Relaxed structures from a DFT study of Cu substituting for Ir at the coincidence interface of IrAl(110) with Ta-terminated WC-type TaN(0001)

They can include metastable forms and reference structures, such as a clean host or a free molecule. Learned potentials proposed many of the starting structures, and made any amorphous part.

A slab (Al54CuIr53N48Ta64), relaxed in r2SCAN with the first 50 atoms held:
220
Lattice="8.9807 4.2335 0 -8.9807 8.4671 0 0 0 34.85" pbc="T T F"
N -1.95 5.707 13.745
N 2.542 7.819 13.743
N -0.244 8.087 13.735
N -3.048 8.346 13.741
N 0.279 0.396 13.771
N 4.77 2.49 13.796
N 1.943 2.751 13.801
N -0.867 3.027 13.798
N 6.431 4.882 13.774
N 3.621 5.139 13.768
N 0.834 5.423 13.755
N -4.744 5.977 13.754
N 5.324 7.54 13.77
N -5.87 8.606 13.757
N 1.433 10.465 13.773
N -1.383 10.711 13.787
Ta 7.754 3.913 15.245
Ta 4.907 4.146 15.25
Ta 2.093 4.402 15.232
Ta -0.686 4.708 15.226
Ta -3.432 4.993 15.222
Ta 3.816 6.78 15.239
Ta 1.089 7.094 15.209
Ta -1.684 7.385 15.189
Ta -4.498 7.653 15.209
Ta -7.346 7.911 15.234
Ta 2.78 9.493 15.228
Ta -0.026 9.739 15.248
Ta 3.264 1.744 15.273
Ta 0.398 1.987 15.285
Ta 6.559 6.486 15.271
Ta -2.857 9.975 15.262
Ir -1.328 6.019 17.545
Ir 1.797 1.844 17.639
Al -2.725 3.888 17.629
Al 6.279 3.965 17.634
Ir 1.757 6.003 17.62
Ir -4.348 6.069 17.555
Al 3.213 8.14 17.605
Al -5.789 8.193 17.612
Al -2.82 8.19 17.594
Al 0.174 8.168 17.595
Ir -4.238 10.334 17.624
Ir -1.291 10.347 17.609
Ir 1.663 10.329 17.58
Al 0.239 12.428 17.623
Ir -1.173 1.817 17.67
Al 0.322 3.906 17.663
Al 3.326 3.947 17.651
Ir 4.801 6.023 17.682
Ta 3.279 1.808 6.509
Ta 0.472 2.071 6.51
Ta -2.334 2.334 6.508
Ta 7.769 3.925 6.51
Ta 4.963 4.188 6.51
Ta 2.157 4.451 6.507
Ta -0.649 4.716 6.504
Ta -3.456 4.981 6.502
Ta 3.841 6.833 6.505
Ta 1.035 7.098 6.501
Ta -1.772 7.364 6.5
Ta -4.579 7.629 6.502
Ta -7.386 7.894 6.507
Ta 2.719 9.481 6.502
Ta -0.088 9.747 6.503
Ta -2.895 10.011 6.506
N 0.283 0.398 7.984
N 4.774 2.515 7.984
N 1.967 2.778 7.985
N -0.839 3.042 7.984
N 6.457 4.895 7.986
N 3.651 5.159 7.983
N 0.845 5.423 7.979
N -1.96 5.689 7.976
N -4.766 5.955 7.976
N 5.336 7.54 7.98
N 2.531 7.806 7.977
N -0.275 8.072 7.975
N -3.082 8.338 7.976
N -5.89 8.602 7.981
N 1.408 10.454 7.978
N -1.399 10.719 7.981
Ta 3.28 1.801 9.416
Ta 0.472 2.064 9.418
Ta -2.334 2.328 9.415
Ta 7.771 3.918 9.416
Ta 4.963 4.18 9.416
Ta 2.157 4.444 9.413
Ta -0.648 4.709 9.409
Ta -3.453 4.975 9.406
Ta 3.842 6.826 9.409
Ta 1.038 7.092 9.403
Ta -1.768 7.358 9.401
Ta -4.575 7.624 9.405
Ta -7.383 7.888 9.412
Ta 2.722 9.475 9.405
Ta -0.084 9.741 9.408
Ta -2.892 10.005 9.412
N 0.283 0.394 10.876
N 4.774 2.51 10.876
N 1.964 2.772 10.877
N -0.843 3.036 10.876
N 6.455 4.889 10.878
N 3.649 5.152 10.874
N 0.844 5.419 10.866
N -1.959 5.687 10.861
N -4.762 5.955 10.861
N 5.335 7.536 10.87
N 2.534 7.805 10.862
N -0.269 8.073 10.857
N -3.077 8.337 10.859
N -5.888 8.599 10.868
N 1.413 10.454 10.865
N -1.396 10.717 10.871
Ta 3.279 1.799 12.335
Ta 0.464 2.061 12.34
Ta -2.342 2.325 12.334
Ta 7.767 3.916 12.336
Ta 4.955 4.175 12.337
Ta 2.148 4.439 12.328
Ta -0.653 4.707 12.321
Ta -3.453 4.978 12.316
Ta 3.838 6.826 12.322
Ta 1.041 7.096 12.309
Ta -1.759 7.364 12.303
Ta -4.567 7.629 12.313
Ta -7.38 7.892 12.328
Ta 2.728 9.482 12.316
Ta -0.077 9.747 12.321
Ta -2.888 10.007 12.328
Al -5.768 6.037 19.698
Al -2.775 6.035 19.679
Al 0.231 6.039 19.686
Al 3.243 6.045 19.733
Ir -4.26 8.169 19.745
Ir -1.274 8.157 19.735
Ir 1.721 8.158 19.738
Al -2.745 10.282 19.747
Al 0.231 10.277 19.724
Al 0.265 1.816 19.782
Al 3.254 1.817 19.768
Ir -1.245 3.923 19.772
Ir 1.762 3.918 19.799
Ir 4.755 3.925 19.821
Ir 7.739 3.937 19.813
Al 6.25 6.048 19.771
Ir -7.241 8.175 19.785
Ir 4.726 8.159 19.757
Ir -1.258 6.043 21.841
Ir -4.252 6.051 21.834
Ir -1.251 1.817 21.894
Ir 1.748 1.811 21.893
Al -2.755 3.934 21.869
Al 0.247 3.932 21.884
Al 3.248 3.927 21.898
Al 6.237 3.924 21.901
Ir 1.739 6.046 21.856
Ir 4.735 6.049 21.886
Al -5.744 8.156 21.876
Al -2.752 8.153 21.862
Al 0.239 8.153 21.857
Al 3.232 8.162 21.859
Ir -4.24 10.262 21.877
Ir -1.252 10.268 21.869
Ir 1.737 10.272 21.853
Al 0.246 12.393 21.894
Al 0.245 1.811 24.016
Al 3.243 1.805 24.006
Ir -1.257 3.929 23.973
Ir 1.746 3.93 23.98
Ir 4.736 3.944 23.999
Ir 7.723 3.925 23.984
Al -5.744 6.041 23.982
Al -2.752 6.043 23.978
Al 0.243 6.042 23.991
Al 3.247 6.046 24.01
Al 6.216 6.046 24.022
Ir 4.733 8.147 23.976
Ir -7.243 8.155 23.976
Ir -4.246 8.153 23.965
Ir -1.249 8.154 23.961
Ir 1.746 8.156 23.961
Al -2.746 10.27 24
Al 0.245 10.271 23.994
Ir -1.274 1.81 26.048
Ir -4.253 6.034 26.034
Ir -1.262 6.041 26.039
Ir 1.761 6.041 26.039
Ir -4.238 10.277 26.047
Ir -1.249 10.271 26.048
Ir 1.74 10.271 26.042
Ir 1.751 1.807 26.054
Al -2.756 3.926 26.135
Al 0.243 3.926 26.141
Al 3.242 3.924 26.146
Al 6.23 3.922 26.15
Cu 4.732 6.039 26.122
Al -5.739 8.154 26.14
Al -2.751 8.155 26.135
Al 0.247 8.153 26.134
Al 3.24 8.158 26.133
Al 0.243 12.392 26.146
Ir -1.262 3.922 28.118
Ir 1.746 3.925 28.122
Ir 4.734 3.95 28.125
Ir 7.72 3.928 28.127
Ir 1.752 8.149 28.117
Ir 4.735 8.126 28.113
Ir -7.243 8.157 28.124
Ir -4.245 8.153 28.119
Ir -1.246 8.151 28.118
Al 3.242 1.803 28.336
Al -5.74 6.04 28.323
Al -2.754 6.04 28.325
Al 0.243 6.036 28.348
Al -2.748 10.268 28.33
Al 0.246 10.271 28.342
Al 0.244 1.81 28.357
Al 3.217 6.038 28.414
Al 6.25 6.04 28.418
